Calculated properties

Rh(100) slab, initially bare, with Cl surface coverage of 0.9 atoms per square nanometre, reaction Cl(g) → Cl(surface), 1.15 nm² supercell / RPBE//r²SCAN+rVV10 (remark: r2SCAN+rVV10 missed its lab check) / mean reaction energy (from zero up to this coverage) -3.14 eV
surface obtained from bare rutile GeO2(110) by removing 1.9 O per nm² and incorporating 2 Br for every O lost, reaction O(surface) + 2 HBr(g) → 2 Br(surface) + H2O(g), 1.07 nm² supercell / RPBE//r²SCAN+rVV10 (remark: not checked against measurements; sensitive to the slab's thickness) / mean reaction energy (from zero up to this coverage) -0.41 eV / mean reaction energy (from 0.9 per nm² up to this coverage) -0.37 eV
mixed H/Cl-terminated Ge(100)-(2×1), made from the one-H-per-dimer-atom surface by replacing 0.8 H per nm² with Cl, reaction H(surface) + HCl(g) → Cl(surface) + H2(g), 1.28 nm² supercell / HSE06//r²SCAN+rVV10 (remark: r2SCAN+rVV10 missed its lab check on metals) / mean reaction energy (from zero up to this coverage) -0.52 eV
reconstructed hydroxylated hexagonal La2O3(0001) (OH-terminated) with 5.0 OH/nm² replaced by Cl, reaction OH(surface) + HCl(g) → Cl(surface) + H2O(g), 1.20 nm² supercell / rev-vdW-DF2//r²SCAN+rVV10 (remark: not checked against measurements; a rebuilt layer, which a real surface needn't reach) / mean reaction energy (from 2.5 per nm² up to this coverage) -0.70 eV
O/ZrN(100) with 9.5 O atoms nm⁻² adsorbed on the originally clean surface, reaction 1/2 O2(g) → O(surface), 0.84 nm² supercell / RPBE//r²SCAN+rVV10 (remark: not checked against measurements; a rebuilt layer, which a real surface needn't reach; the slab may be too thin) / mean reaction energy (from zero up to this coverage) -3.59 eV / mean reaction energy (from 7.2 per nm² up to this coverage) -3.20 eV
rearranged form of bare monoclinic ZrO2(001), after replacing 8.4 O per nm² by 2 F each, reaction O(surface) + 2 HF(g) → 2 F(surface) + H2O(g), 1.07 nm² cell / RPBE//r²SCAN+rVV10 (remark: not checked against measurements; a rebuilt layer, which a real surface needn't reach) / mean reaction energy (from zero up to this coverage) -1.45 eV / mean reaction energy (from 5.6 per nm² up to this coverage) -0.89 eV
S-substituted bixbyite Y2O3(111) (9.3 O per nm² replaced by S, starting from the bare surface), reaction O(surface) + H2S(g) → S(surface) + H2O(g), 1.94 nm² supercell / HSE06//r²SCAN+rVV10 (remark: not checked against measurements; a rebuilt layer, which a real surface needn't reach) / mean reaction energy (from zero up to this coverage) 0.13 eV / mean reaction energy (from 6.2 per nm² up to this coverage) 0.35 eV
Ir(111) slab, initially bare, with O surface coverage of 15.7 atoms per square nanometre, reaction H2O(g) → O(surface) + H2(g), 0.76 nm² supercell / RPBE//r²SCAN+rVV10 (remark: r2SCAN+rVV10 missed its lab check; a rebuilt layer, which a real surface needn't reach) / mean reaction energy (from zero up to this coverage) 1.59 eV
reconstructed hydroxylated tetragonal SrTiO3(001), SrO-terminated, with OH bridging two Sr and lattice OH, after replacing 1.7 OH per nm² by Cl, reaction OH(surface) + 1/2 Cl2(g) → Cl(surface) + 1/2 O2(g) + 1/2 H2(g), 1.21 nm² supercell / HSE06//r²SCAN+rVV10 (remark: not checked against measurements) / mean reaction energy (from zero up to this coverage) 0.54 eV
hydroxylated rutile SnO2(110), with 4.7 terminal OH and 4.7 bridging OH per nm², after replacing 4.7 OH per nm² by Br, reaction OH(surface) + HBr(g) → Br(surface) + H2O(g), 1.29 nm² cell / rev-vdW-DF2//r²SCAN+rVV10 (remark: not checked against measurements; sensitive to the slab's thickness) / mean reaction energy (from zero up to this coverage) -0.27 eV / mean reaction energy (from 2.3 per nm² up to this coverage) -0.13 eV
Nb(110) slab, initially bare, with S surface coverage of 19.6 atoms per square nanometre, reaction S(g) → S(surface), 0.92 nm² supercell / r²SCAN+rVV10 (remark: this method missed its lab check; a rebuilt layer, which a real surface needn't reach) / mean reaction energy (from zero up to this coverage) -5.75 eV
4H-SiC(0001), with one H on each top Si atom, after replacing 12.2 H per nm² by Cl, reaction H(surface) + HCl(g) → Cl(surface) + H2(g), 0.98 nm² cell / RPBE//r²SCAN+rVV10 (remark: r2SCAN+rVV10 missed its lab check on metals; a rebuilt layer, which a real surface needn't reach; on the hexagonally stacked one of this polytype's two terraces) / mean reaction energy (from zero up to this coverage) 0.00 eV / mean reaction energy (from 9.2 per nm² up to this coverage) 0.68 eV
fluorinated monoclinic HfO2(001), with 7.6 bridging F per nm², after adsorbing 5.7 HF per nm², reaction HF(g) → HF(surface, split or whole), 1.05 nm² cell / RPBE//r²SCAN+rVV10 (remark: not checked against measurements; a rebuilt layer, which a real surface needn't reach; the starting surface has a lower form) / mean reaction energy (from zero up to this coverage) -0.81 eV / mean reaction energy (from 3.8 per nm² up to this coverage) -0.41 eV
initially pristine (10-10) surface of β-Si3N4 in which 0.8 nitrogen atoms per nm² have each been exchanged for 3 Br, reaction N(surface) + 3/2 Br2(g) → 3 Br(surface) + 1/2 N2(g), 1.32 nm² supercell / RPBE//r²SCAN+rVV10 (remark: not checked against measurements; a rebuilt layer, which a real surface needn't reach) / mean reaction energy (from zero up to this coverage) -7.52 eV
Ag(111) slab, initially bare, with F surface coverage of 13.9 atoms per square nanometre, reaction HF(g) → F(surface) + 1/2 H2(g), 0.86 nm² supercell / RPBE//r²SCAN+rVV10 (remark: r2SCAN+rVV10 missed its lab check; a rebuilt layer, which a real surface needn't reach) / mean reaction energy (from zero up to this coverage) 0.74 eV
initially bare Si0.5Ge0.5(100), with buckled dimers (p(2×2)), after adsorbing 3.3 Cl per nm², reaction 1/2 Cl2(g) → Cl(surface), 1.23 nm² cell / rev-vdW-DF2//r²SCAN+rVV10 (remark: r2SCAN+rVV10 missed its lab check on metals; one random arrangement of the alloy) / mean reaction energy (from zero up to this coverage) -2.38 eV / mean reaction energy (from 1.6 per nm² up to this coverage) -2.44 eV
N/InP(110) with 1.4 N atoms nm⁻² adsorbed on the originally clean surface, reaction N(g) → N(surface), 1.47 nm² supercell / RPBE//r²SCAN+rVV10 (remark: r2SCAN+rVV10 missed its lab check on metals; a rebuilt layer, which a real surface needn't reach; this coverage is unstable against its neighbours, or a lower structure was missed) / mean reaction energy (from zero up to this coverage) -4.08 eV
TiSi2(C54)(001), rearranged from the bare surface, at 3.8 adsorbed O per nm², reaction O(g) → O(surface), 1.57 nm² supercell / rev-vdW-DF2//r²SCAN+rVV10 (remark: not checked against measurements; a rebuilt layer, which a real surface needn't reach) / mean reaction energy (from zero up to this coverage) -7.16 eV
Ru(10-10) slab, initially bare, with Cl surface coverage of 8.7 atoms per square nanometre, reaction Cl(g) → Cl(surface), 0.92 nm² supercell / rev-vdW-DF2//r²SCAN+rVV10 (remark: r2SCAN+rVV10 missed its lab check; r2SCAN+rVV10's magnetism here may be an artefact) / mean reaction energy (from zero up to this coverage) -3.78 eV
initially bare α-MoO3(010), after replacing 7.0 O per nm² by S, reaction O(surface) + H2S(g) → S(surface) + H2O(g), 1.29 nm² supercell / (RPA+rSE)@PBEsol//r²SCAN+rVV10 (remark: not checked against measurements; rSE may overbind here; the slab may be too thin) / mean reaction energy (from zero up to this coverage) 0.00 eV
α-quartz SiO2(10-10) with 7.6 vicinal silanols per nm², after replacing 2.3 OH per nm² by Cl, reaction OH(surface) + HCl(g) → Cl(surface) + H2O(g), 1.31 nm² supercell / r²SCAN+rVV10 (remark: not checked against measurements) / mean reaction energy (from zero up to this coverage) 0.46 eV / mean reaction energy (from 0.8 per nm² up to this coverage) 0.43 eV
Mo(211) slab, initially bare, with Br surface coverage of 2.1 atoms per square nanometre, reaction HBr(g) → Br(surface) + 1/2 H2(g), 0.97 nm² supercell / RPBE//r²SCAN+rVV10 (remark: r2SCAN+rVV10 missed its lab check; its electronic state is in doubt; r2SCAN+rVV10's magnetism here may be an artefact) / mean reaction energy (from zero up to this coverage) -2.23 eV
initially clean monoclinic WO3(001) with 5.5 HCl per nm² adsorbed, reaction HCl(g) → HCl(surface, split or whole), 1.08 nm² supercell / r²SCAN+rVV10 (remark: not checked against measurements) / mean reaction energy (from zero up to this coverage) -0.85 eV / mean reaction energy (from 3.7 per nm² up to this coverage) -0.69 eV
GaN(10-10) terminated by one NH2 per top Ga and one H per top N, loaded with 8.1 HCl/nm², reaction HCl(g) → HCl(surface, split or whole), 0.99 nm² supercell / HSE06//r²SCAN+rVV10 (remark: not checked against measurements) / mean reaction energy (from zero up to this coverage) -1.28 eV / mean reaction energy (from 6.1 per nm² up to this coverage) -1.38 eV
F/GaAs(110) with 4.4 F atoms nm⁻² adsorbed on the originally clean surface, reaction 1/2 F2(g) → F(surface), 1.35 nm² supercell / r²SCAN+rVV10 (remark: this method missed its lab check on metals; a rebuilt layer, which a real surface needn't reach) / mean reaction energy (from zero up to this coverage) -3.53 eV / mean reaction energy (from 3.0 per nm² up to this coverage) -3.31 eV
I/Si(111), coverage 5.2 I nm⁻², adsorbed on the clean 2×2 adatom/rest-atom reconstruction, reaction HI(g) → I(surface) + 1/2 H2(g), 1.53 nm² supercell / RPBE//r²SCAN+rVV10 (remark: r2SCAN+rVV10 missed its lab check on metals; a rebuilt layer, which a real surface needn't reach) / mean reaction energy (from zero up to this coverage) -1.36 eV
diamond(111), with one H on each top C atom, after adsorbing 9.1 O per nm², reaction O(g) → O(surface), 0.88 nm² supercell / r²SCAN+rVV10 (remark: this method missed its lab check on metals) / mean reaction energy (from zero up to this coverage) -4.68 eV
initially bare TiN(100), after adsorbing 1.4 S per nm², reaction S(g) → S(surface), 0.71 nm² cell / rev-vdW-DF2//r²SCAN+rVV10 (remark: not checked against measurements; a rebuilt layer, which a real surface needn't reach) / mean reaction energy (from zero up to this coverage) -3.96 eV
W(110) slab, initially bare, with N surface coverage of 10.6 atoms per square nanometre, reaction N(g) → N(surface), 0.85 nm² supercell / rev-vdW-DF2//r²SCAN+rVV10 (remark: r2SCAN+rVV10 missed its lab check; a rebuilt layer, which a real surface needn't reach) / mean reaction energy (from zero up to this coverage) -6.79 eV
Cl/In0.5Ga0.5As(110) with 5.5 Cl atoms nm⁻² adsorbed on the originally clean surface, reaction 1/2 Cl2(g) → Cl(surface), 1.46 nm² supercell / rev-vdW-DF2//r²SCAN+rVV10 (remark: r2SCAN+rVV10 missed its lab check on metals; a rebuilt layer, which a real surface needn't reach; the alloy is an ordered stand-in) / mean reaction energy (from zero up to this coverage) -1.77 eV / mean reaction energy (from 4.1 per nm² up to this coverage) -1.90 eV
Au(111) slab, initially bare, with O surface coverage of 4.6 atoms per square nanometre, reaction 1/2 O2(g) → O(surface), 0.87 nm² supercell / r²SCAN+rVV10 (remark: this method missed its lab check; a rebuilt layer, which a real surface needn't reach) / mean reaction energy (from zero up to this coverage) -0.14 eV / mean reaction energy (from 3.4 per nm² up to this coverage) -0.17 eV